Simulation summary

With DD-r²SCAN, we obtain for the Zn_Ga-Cl_O associate in β-gallia (global-minimum configuration found for each charge state) (remark: not checked against measurements) a charge-state +1 relaxation volume, Fermi level pinned to the valence band edge of 12.8 Å³ and a relaxation volume for q = +1, EF at the CBM of 20.0 Å³. With DD-r²SCAN, we obtain for Ge on Al's site next to a vacancy of Al in alpha-Al2O3 in R-3c (in its lowest form at each charge) (remark: not checked against measurements) a charge-state -2 relaxation volume, Fermi level pinned to the valence band edge of 4.6 Å³, a relaxation volume for q = -2, EF at the CBM of -11.5 Å³, a change in formation energy per unit tensile biaxial strain in the (001) plane for charge state -2 with the Fermi level at the valence band maximum of -223 meV/% and a strain sensitivity of the charged-state formation energy at the VBM, q = -2, uniaxial tensile stress along [100], signed per unit tensile strain of -79 meV/%. Calculations on the Rh_Ga defect in cubic gallium(III) phosphide (global-minimum configuration found for each charge state) with DFT-r2SCAN (remark: the spin is unsure; not checked against measurements) yield a charge-state -1 relaxation volume, Fermi level pinned to the valence band edge of -2.6 Å³, a relaxation volume for q = -1, EF at the CBM of 0.4 Å³, a change in formation energy per unit tensile biaxial strain in the (001) plane for charge state -1 with the Fermi level at the valence band maximum of 17 meV/% and a strain sensitivity of the charged-state formation energy at the VBM, q = -1, uniaxial tensile stress along [110], signed per unit tensile strain of 8 meV/%. With DFT-HSE06, we obtain for the Hᵢ-Ge_Si associate in alpha-quartz silicon dioxide in P3₂21 (global-minimum configuration found for each charge state) (remark: not checked against measurements) a charge-state +1 relaxation volume, Fermi level pinned to the valence band edge of 0.3 Å³, a relaxation volume for q = +1, EF at the CBM of 17.1 Å³, a change in formation energy per unit tensile biaxial strain in the (001) plane for charge state +1 with the Fermi level at the valence band maximum of 2 meV/%, a strain derivative of the defect formation energy for uniaxial stress along [100] (tensile strain positive), charge state +1, EF at the VBM, minimum over defect orientations of -15 meV/% and a max. dE_f/dε over orientations (uniaxial stress ∥ [100], tensile ε > 0, q = +1, EF = E_VBM) of 9 meV/%. Calculations on Al on Si's site next to vanadium (V, which isn't a vacancy) on Si's site in 4H-SiC in P63mc (in its lowest form at each charge) with DFT-r2SCAN (remark: not checked against measurements) yield a charge-state -1 relaxation volume, Fermi level pinned to the valence band edge of 7.5 Å³, a relaxation volume for q = -1, EF at the CBM of 7.1 Å³, a change in formation energy per unit tensile biaxial strain in the (001) plane for charge state -1 with the Fermi level at the valence band maximum of -197 meV/%, a strain derivative of the defect formation energy for uniaxial stress along [100] (tensile strain positive), charge state -1, EF at the VBM, minimum over defect orientations of -83 meV/% and a max. dE_f/dε over orientations (uniaxial stress ∥ [100], tensile ε > 0, q = -1, EF = E_VBM) of -69 meV/%. With DD-r²SCAN, we obtain for Nb on Hf's site next to S on O's site in monoclinic HfO2 in P21/c (in its lowest form at each charge) (remark: not checked against measurements) a charge-state +1 relaxation volume, Fermi level pinned to the valence band edge of -1.3 Å³, a relaxation volume for q = +1, EF at the CBM of -0.1 Å³, a change in formation energy per unit tensile biaxial strain in the (001) plane for charge state +1 with the Fermi level at the valence band maximum of -191 meV/% and a strain sensitivity of the charged-state formation energy at the VBM, q = +1, uniaxial tensile stress along [100], signed per unit tensile strain of 53 meV/%. With DFT-r2SCAN, we obtain for C on O's site next to W on Hf's site in HfZrO4 in Pc (an ordered alloy, in its lowest form at each charge) (remark: not checked against measurements) a charge-state -2 relaxation volume, Fermi level pinned to the valence band edge of 7.5 Å³, a relaxation volume for q = -2, EF at the CBM of 3.3 Å³, a change in formation energy per unit tensile biaxial strain in the (001) plane for charge state -2 with the Fermi level at the valence band maximum of -118 meV/% and a strain sensitivity of the charged-state formation energy at the VBM, q = -2, uniaxial tensile stress along [100], signed per unit tensile strain of -7 meV/%. With DFT-HSE06, we obtain for the Nᵢ-Sn_Ga associate in wurtzite gallium(III) nitride in P6₃mc (global-minimum configuration found for each charge state) (remark: not checked against measurements) a relaxation volume in charge state 0 of 15.9 Å³, a slope of the defect formation energy versus biaxial strain in the (001) plane (tensile positive) for charge state 0 of -392 meV/%, a dE_f/dε for uniaxial stress ∥ [100] (ε > 0 in tension, q = 0, min. over orientations) of -137 meV/% and a highest slope of formation energy vs. tensile strain among defect orientations, uniaxial stress along [100], charge 0 of -126 meV/%.